Computed values

a free-standing (112̄0) La₂O₃ slab (hexagonal, P-3m1) comprising 7 cation layers (indexed on a 3.9 × 3.9 × 6.1 Å cell, bare) was studied in r2SCAN+rVV10 (remark: not checked against measurements), where its ⟨d_M–O⟩ for surface μ_3-O equals 2.37 Å, its average Bader charge of 3-fold coordinated surface O equals -1.37 e, its ⟨d_M–O⟩ for surface μ_4-O equals 2.50 Å and its average Bader charge of 4-fold coordinated surface O equals -1.40 e.